First-principles data

When BiB3O6 (bismuth triborate) (space group C2) is calculated with r2SCAN with spin-orbit coupling, the Rashba parameter at the conduction band minimum (r2SCAN) is 0.58 eV Å, the single-axis share of the spin texture at the conduction band minimum in r²SCAN is 49 %, the overall weight of one spin axis in the CB-edge spin texture with the r2SCAN meta-GGA is 49 % and the valley splitting energy at the top of the valence band with the r2SCAN meta-GGA is 0.000 meV.
We ran r2SCAN+U on RbPdCrF6 (space group Pmmm) and found that its formation energy per atom is -2.48 eV atom⁻¹.
We ran an independent-particle absorption spectrum (r2SCAN, shifted to HSE06's gap) on M-type LuTaO4 (space group C2/c) (gap: HSE06, wavelength: 589, thickness: 500) and found that its reciprocal dispersive power is 43.5.
When MnNbCl6 (space group R-3) is calculated with r2SCAN+U+rVV10, the D_calc is 3.25 g cm⁻³ and the E_compound − E_competing phases is 65 meV/atom.